{"formula": "H/Si(001)-(2×1)", "case": "band of the Ge-B stretch of BH2 bonded to two Ge (mixed with the skeletal bend at GeH bonded to B, Ge and two Si; the higher in wavenumber of 2 such; one mode per cell) at the reacting site after the step BH3(g) + H* → BH2* + H2(g) (at a surface Ge atom next to Ge), 2.4 nm² per periodic cell", "xc": "DFT-PBEsol", "remark": "not checked against measurements; the product may have lower forms", "I_IR per cell (E ⊥ surface) [km/mol]": 0.5}
{"formula": "arsenic dangling bond with two Ga and one In back-bond neighbors near the interface between Al₂O₃ and In₀.₅Ga₀.₅As(110)", "case": "1.1 Å into the In0.5Ga0.5As from interface 2, the lower (110) face of In0.5Ga0.5As against Al2O3, total charge 0, reaction: As-H + H2O → As-OH + H2", "xc": "DFT-r2SCAN", "remark": "one path at one site in one model; an end point may not be fully relaxed; not checked against measurements", "final-state energy minus the summed energies of the separate neutral passivated site and gas-phase H₂O molecule [eV]": 0.59}
{"formula": "CuInP2S6-type monolayer of CuGaP2Se6 at the transition state of uniform polarization reversal", "case": "the polar form is taken with its dipole pointing up, doped by two symmetric gates, carriers at 300 K, atoms held fixed", "xc": "r2SCAN+rVV10", "remark": "not checked against measurements", "electronic free energy relative to its polar form with 10×10¹³ holes per cm² [meV per 10-atom cell]": -73.88, "electronic free energy relative to its polar form with 3×10¹³ holes per cm² [meV per 10-atom cell]": 35.47, "electronic free energy relative to its polar form with 1×10¹³ holes per cm² [meV per 10-atom cell]": 71.23, "electronic free energy relative to its polar form with no carriers [meV per 10-atom cell]": 89.82, "electronic free energy relative to its polar form with 1×10¹³ electrons per cm² [meV per 10-atom cell]": 90.09, "electronic free energy relative to its polar form with 3×10¹³ electrons per cm² [meV per 10-atom cell]": 86.83}
{"formula": "F-43m AlSb host with cadmium incorporated at 1.56% of the aluminum lattice positions (2.7×10²⁰ cm⁻³)", "case": "ordered neutral dopants, r2SCAN+rVV10 lattice parameters of the pristine host, spin-orbit coupling neglected", "xc": "TASK on r2SCAN geometries", "remark": "not checked against measurements", "number of free holes contributed by each dopant atom": 1}
{"formula": "In-Ga-Zn oxide (amorphous, 1:2:1 metal atomic ratio)", "case": "O atom (bonded to 1 In, 1 Ga and 1 Zn; 2.82 Å from the defect) at an O vacancy (charge 0; the missing O was bonded to 1 In, 1 Ga and 1 Zn; nearest metals In at 1.3 Å, Ga at 1.7 Å, Zn at 3.2 Å, In at 3.4 Å and Zn at 3.5 Å)", "xc": "DFT-r2SCAN", "remark": "such values missed their lab check; a learned potential made the glass; includes a lasting rearrangement of the glass", "¹⁷O quadrupolar coupling constant C_Q [MHz]": 5.79, "EFG asymmetry parameter η": 0.34}
{"formula": "β-Ga₂O₃", "case": "Li incorporated on the Ga sublattice paired with N incorporated on the O sublattice, charge 0, spin 1/2, on the O site with 3 Ga at a mean 1.91 Å and the Ga site with 6 O at a mean 2.00 Å, about C1 symmetry, nucleus: O with 1 N at 1.36 Å and 1 Ga at 1.96 Å, 1.36 Å from the atom with the most spin", "xc": "DD-PBE0 on HSE06 geometries", "a_iso(¹⁷O) [MHz]": -27.6, "¹⁷O anisotropic hfi parameter (A∥ − a)/2 [MHz]": -40.9, "¹⁷O C_Q [MHz]": -11.3, "Voronoi spin population of the atom [electrons]": 0.220}
{"formula": "aqueous [VOCl₂(H₂O)₃] + e⁻ = [VCl₂(OH)₂(H₂O)₂]⁻", "xc": "r2SCAN-D4/SMD//B3LYP-D4 with 12 explicit outer waters", "remark": "the method's mean absolute error on like measurements is 0.30 V", "standard reduction potential vs. SHE [V]": -0.11}
{"formula": "In-Ga-O in the amorphous phase (In:Ga at. ratio 1:1)", "case": "O atom (bonded to 3 Ga; 3.24 Å from the defect) at an O vacancy holding one H (charge -1; as H on metal; the missing O was bonded to 3 In and 1 Ga; nearest metals In at 1.6 Å, Ga at 1.7 Å, In at 2.4 Å, In at 2.4 Å and Ga at 3.6 Å)", "xc": "HSE06 on r2SCAN geometries", "remark": "such values missed their lab check; a learned potential made the glass; metals trap two of the electrons, and in HSE06 such forms are almost never as stable as charge +1", "¹⁷O quadrupolar coupling constant C_Q [MHz]": 7.24}
{"formula": "gas-phase reaction Ru(cyclo[CHCHCHCHN])(EtCp) + Si(NH2)4 → Ru(cyclo[CHCHCHCHN])(NH2) + Si(NH2)3(cyclo[C(CH2CH3)CHCHCHCH])", "case": "second reactant: a molecular model of an amino group; surface modeled: silicon nitride", "xc": "ωB97X-D3(BJ)", "ΔS_r(T = 298 K, P = 1 bar) [J/(mol K)]": 44.5, "reaction zero-point energy change ΔE_ZPE [kJ mol⁻¹]": -8.8}
{"formula": "zinc blende AlN co-doped with 8.33% Sr and 8.33% Ti on the cation sites", "case": "cell and ions relaxed to zero stress, single Al₄₀Sr₄Ti₄N₄₈ SQS cell", "xc": "DFT-PBEsol", "remark": "the same calculation in HSE06 missed its lab check", "calculated band-gap energy (counting any defect levels) [eV]": 1.60}
{"formula": "In-Ga-O in the amorphous phase (In:Ga at. ratio 1:5)", "case": "O atom (neighbours Ga at 1.84 Å (which has 5 O), Ga at 1.96 Å (5 O), Ga at 1.98 Å (5 O), Ga at 2.21 Å (5 O)), pristine, quenched model 8, 1 eV broadening, energies calibrated against the measured ZnO peak", "xc": "r2SCAN with half a core hole", "remark": "such values missed their lab check; a learned potential made the glass", "oxygen K-edge photoabsorption onset (defined by σ reaching 0.25 Mb) [eV]": 532.87, "center of gravity of the O K-edge absorption from 528 to 548 eV [eV]": 539.76, "X-ray absorption peak energy E_p (O K edge, 1st of 3 peaks) [eV]": 534.9, "O K-edge NEXAFS peak energy (2nd peak out of 3) [eV]": 539.7, "oxygen K-edge NEXAFS peak position (3rd peak out of 3) [eV]": 541.5}
{"formula": "β-Si₃N₄(0001) surface with 6.0 NH₂/nm² and 6.0 NH/nm²", "case": "reaction N-H* + SnCl4 → N-SnCl3* + HCl (first ligand exchange), A_cell = 1.50 nm²", "xc": "rev-vdW-DF2//r2SCAN+rVV10", "remark": "r2SCAN+rVV10 missed its lab check on barriers", "energy barrier relative to the adsorbed reactants [eV]": 1.20, "ΔE‡ relative to separated reactants [eV]": 0.16, "activation barrier for the reverse reaction, starting from the adsorbed products [eV]": 0.04, "overall energy barrier including desorption (largest rise from any state to a subsequent one) [eV]": 1.21}
{"formula": "α-GaN", "case": "O incorporated on the N sublattice paired with the N vacancy, net spin moment: 0 μB for charge +2, 1 μB for charge +1, metastable defect configuration for charge +2", "xc": "DFT-HSE06", "remark": "the pair isn't bound at some charges; such values missed their lab check", "Franck–Condon relaxation energy in charge state +2 after a vertical transition from charge state +1 [eV]": 0.78, "Huang-Rhys parameter for charge state +2, from the relaxed geometry of charge state +1": 26, "effective phonon energy ħΩ in charge state +2, along the +2/+1 configuration coordinate [meV]": 26, "Franck–Condon relaxation energy in charge state +1 after a vertical transition from charge state +2 [eV]": 0.70, "Huang-Rhys parameter for charge state +1, from the relaxed geometry of charge state +2": 23, "effective phonon energy ħΩ in charge state +1, along the +2/+1 configuration coordinate [meV]": 26}
{"formula": "isolated B adatom on the bare MgO(100) surface", "xc": "transition-state theory on rev-vdW-DF2 with r2SCAN+rVV10's prefactor", "remark": "the same calculation in r2SCAN+rVV10 missed its lab check on barriers", "surface-diffusion hop rate per path, lowest-barrier direction, 25 °C [s⁻¹]": 3.1e-08, "surface-diffusion hop rate per path, lowest-barrier direction, 100 °C [s⁻¹]": 0.00040, "surface-diffusion hop rate per path, lowest-barrier direction, 250 °C [s⁻¹]": 20, "surface-diffusion hop rate per path, lowest-barrier direction, 400 °C [s⁻¹]": 8000}
{"formula": "reaction SiH₂Cl₂* → SiH₂Cl* + Cl* on Si-terminated NbSi₂(101̄2) precovered with 7.8 CH₃ per nm²", "case": "slab cell with a surface area of 1.53 nm²", "xc": "optB88-vdW//rev-vdW-DF2", "remark": "the same calculation in rev-vdW-DF2 missed its lab check on clean surfaces' barriers; the surface itself rearranges; the layer rearranges into a higher form than its reference, and a lower one may exist; may include a further rebuilding of the surface; it binds differently on the clean surface", "ΔE_TS relative to the clean surface (gas-phase reference for both) [eV]": 1.24}
{"formula": "the gas-phase abstraction Cu(Me-amd) + CH3 → Cu(CH3NC(CH3)NCH2) + CH4", "case": "Me-amd: N,N'-dimethylacetamidinate", "xc": "PW6B95-D3(BJ)//ωB97X-D3(BJ)", "remark": "the same calculation in ωB97M-V missed its lab check on activation energies", "activation enthalpy at 298 K relative to the separated reactants on the doublet surface [kJ mol⁻¹]": -38.6}
{"formula": "Ir in place of one Ta atom 0.8 Å below the Si-terminated TaSi2(10-12) surface", "xc": "rev-vdW-DF2", "height of Ir relative to the top atomic plane of the clean surface [Å]": -1.06, "Ir displacement from the ideal lattice site [Å]": 0.28, "nearest-neighbor Ir–Si distance [Å]": 2.41, "nearest-neighbor Ir–Ta distance [Å]": 3.00, "Bader charge on Ir [e]": -1.33, "largest shift in a host atom's position [Å]": 0.23}
{"formula": "second transition state in the aqueous cleavage of the Si-Si bond of Si(OH)3-Si(SiH3)(GeH3)2 (a cluster model of SiGe) by water", "case": "3 further explicit waters, in pure water, associative path; at this point: Si-Si breaks and H transfer", "xc": "ωB97M-V/SMD//B3LYP-D4", "Wiberg index of the scissile Si–Si bond to the leaving group": 0.42, "intrinsic atomic orbital partial charge on the central silicon atom [e]": 1.77, "leaving Si atom charge (IAO) [e]": -0.40}
{"formula": "In-Zn-O in the amorphous phase (In:Zn at. ratio 1:1)", "case": "O atom (neighbours In at 2.02 Å (which has 5 O), In at 2.05 Å (5 O), Zn at 2.09 Å (5 O), Zn at 2.33 Å (5 O); 2.54 Å from the defect) at an O vacancy (charge +2; the missing O was bonded to 3 In and 1 Zn; nearest metals Zn at 1.8 Å, In at 2.5 Å, In at 2.7 Å, In at 2.7 Å and Zn at 3.0 Å)", "xc": "LAK ΔSCF on r2SCAN geometries", "remark": "not checked against measurements; a learned potential made the glass; includes a lasting rearrangement of the glass; without the cell's charged background, about 0.2 eV higher per unit of positive charge", "O 1s XPS binding energy shift vs. the mean over O atoms in the defect-free film [eV]": -0.51}
{"formula": "HfO₂ (amorphous, surface OH: 6.7 nm⁻²)", "case": "band of the O-H stretch of OH bonded to two Hf (the lower in wavenumber of 2 such; one mode per cell) at the reacting site before the step O-H* + O-HfCl3* → (O)2HfCl2* + HCl (earlier: HfCl4 binds at O-H and loses Cl as HCl), 1.2 nm² per periodic cell", "xc": "r2SCAN+rVV10", "remark": "not checked against measurements; one small patch, and a learned potential made the glass", "I_IR per cell (E ⊥ surface) [km/mol]": 12}
{"formula": "bare Re(0001)", "case": "etch step CH3F(g) → CH3 (on 3 Re) + F (on 3 Re) (CH3F breaking its C-F bond), 1.05 nm² cell", "xc": "r2SCAN+rVV10", "Bader atomic charge of the reacting carbon atom in the transition-state structure [e]": 0.08, "Bader atomic charge of the reacting fluorine atom in the transition-state structure [e]": -0.66}
{"formula": "cleavage of the Y–O bond by aqueous F⁻ in the YCl₂(H₂O)-OY(OH)₂(H₂O) cluster model of Y₂O₃", "case": "pathway with the entering group first bound to the metal, at 1 M etchant with 3 more explicit waters", "xc": "B3LYP-D4/C-PCM", "remark": "this method missed its lab check; the metal has fewer neighbors than in many solids, so may react far more easily than its film; the metal may hold too few waters; ωB97M-V's barriers on metals are below measured ones; forms with a further bridge, which can be much lower, were left out", "increase in Gibbs energy at 25 °C across the pair of points setting the barrier in ωB97M-V [kJ mol⁻¹]": 53.1}
{"formula": "Ta₄N₃", "sg": "I4/mmm", "case": "diffusion of interstitial Sn, rock-salt (B1) derivative with ordered vacancies", "xc": "DFT-r2SCAN", "remark": "not checked against measurements; the ideal crystal is unstable in this method; a lower path may be missing", "activation energy for migration within the (001) plane [eV]": 3.74, "upper bound on the 3D migration barrier [eV]": 5.19, "dissolution energy of Sn at the rate-limiting saddle point (reference: bulk tin) [eV]": 12.44}
{"formula": "monoclinic ZrO₂", "sg": "P2₁/c", "case": "F incorporated on the O sublattice paired with the O vacancy, in the lowest-energy configuration along its migration path", "xc": "DD-r2SCAN", "remark": "a rival form or path lies close; not checked against measurements", "lowest principal value of the force dipole tensor at defect charge q = +1, Fermi level at the top of the valence band (positive when it dilates the crystal) [eV]": -4.0, "second-largest principal value of the elastic dipole tensor P_ij at q = +1 with the Fermi level at the valence band edge (positive sign for expansion) [eV]": -1.0, "largest principal value of the elastic dipole tensor in charge state +1 with the Fermi level at the VBM (positive for lattice expansion) [eV]": 1.6}